bixbyite indium(III) oxide (space group Ia-3, no. 206), Sn dopant on an In site neighboring an O monovacancy, on the In site with 6 O neighbours at a mean 2.19 Å, net spin 0 μB at charge +3 and 1 μB at charge +2; DD-r²SCAN (remark: one charge is never the lowest (negative U); the pair isn't bound at some charges; the host also self-traps holes; such barriers missed their lab check, and real ones can be far lower); classical capture barrier from the configuration-coordinate curves (hole capture at charge +2) 1.05 eV
NbB2 (niobium diboride) (space group P6/mmm, no. 191), Rh diffusing by the vacancy mechanism, on Nb's site, paired with a vacancy of Nb; RPBE on r²SCAN geometries (remark: the same calculation in r2SCAN missed its lab check); activation energy of diffusion at a fixed vacancy concentration 4.52 eV
dissociation of adsorbed CH2CHCH into CHCHCH* and H* on Al-terminated Ni2Al3(10-11); rev-vdW-DF2; C-H distance in the transition state (breaking bond) 1.71 Å; magnitude of the transition state's imaginary frequency (rigid slab) 902 cm-1; net Bader charge on the adsorbate in the transition state -2.34 e; zero-point correction to the forward barrier -0.19 eV
Ru (ruthenium) (space group P63/mmc, no. 194), randomly distributed substitutional Ag on Ru sites, 6.2 per 100 lattice sites, atoms at rest, averaged over directions; LDA + Kubo-Greenwood on PBEsol geometries; residual resistivity 24.7 μΩ cm; residual resistivity per defect concentration 4.0 μΩ cm per % of sites
RuSi (ruthenium monosilicide) (space group Pm-3m, no. 221), Ga diffusing by the vacancy mechanism, on Ru's site, paired with a vacancy of Ru; DFT-r2SCAN; Bader charge of Ga (in the lowest state) 0.35 e; magnetic moment of Ga (in the lowest state) 0 μB; relaxation volume (in the lowest state) -1.1 Å³; shortest Ga-Si distance (in the lowest state) 2.54 Å; shortest Ga-Ru distance (in the lowest state) 2.75 Å
Zn on Si's site near the interface of pseudomorphic Si0.75Ge0.25 on Si(001), 2.0 Å into the Si0.75Ge0.25 from interface 1, at a site bonded to 4 Si; DFT-HSE06 (remark: one site in one model); net spin moment (charge state -2) 0.00 μB; length of the Zn atom's shortest bond, to Si (charge state -2) 2.349 Å; intrinsic atomic orbital (IAO) charge of the Zn atom (charge state -2) 1.26 e
gas-phase InHCl2···BH3 adduct formed prior to ligand exchange to InH2Cl and BH2Cl, singlet; PBE0-D3(BJ)//ωB97X-D3(BJ) (remark: not checked against measurements); enthalpy at 298 K relative to the separated reactants -110.6 kJ/mol
reaction MoH2Cp2* → MoH2(cyclo[CCHCHCHCH])(Cp)* + H* on Si-terminated tetragonal MoSi2(112) precovered with 6.1 Cl per nm², 1.65 nm² cell; harmonic transition-state theory on optB88-vdW//rev-vdW-DF2 (remark: the same calculation in rev-vdW-DF2 missed its lab check on clean surfaces' barriers; the surface itself rearranges; includes a transfer of charge that depends on the cell, and is probably overstated; the layer rearranges into a higher form than its reference, and a lower one may exist; the search may have missed a lower arrangement of the layer; may include a further rebuilding of the surface; may be too fast, as any rise to the separated fragments isn't counted); log10 of the forward rate constant in s⁻¹ (200 °C) -6.5; log10 of the forward rate constant in s⁻¹ (300 °C) -3.3; log10 of the forward rate constant in s⁻¹ (400 °C) -1.0